Computed values

At the DFT (PBEsol) level, hexagonal O$_{2}$Si (P6$_{2}$22, hexagonal) shows an E − E(C2/c) of 4.33 meV per atom.